{"formula": "Ni5GeAs", "sg": "P4/mmm", "case": "neutral Ge vacancy, 28-atom cell, from the pure elements", "xc": "r²SCAN", "formation energy [eV]": 2.7}
{"formula": "AgMgPtZr", "sg": "F-43m", "case": "(110) slab, 4.6 Å film", "xc": "HSE12s", "calculated band gap [eV]": 0.0}
{"formula": "Mg2SSe5Zn4", "sg": "P3m1", "xc": "GGA-PBEsol", "compression modulus [GPa]": 59}
{"formula": "AlS3Si", "sg": "P-31m", "xc": "BEEF-vdW", "electron effective mass m* [m_e]": 0.46}